Computed values

Formula	Symmetry	System	Theory	Result
RuNi4Al5	P4/mmm	(110) surface, 8.2 Å film	r2SCAN+rVV10	electron work function 4.88 eV
SrCa2Zn8Ga	R-3m	-	PBEsol	ΔH_f -0.27 eV/atom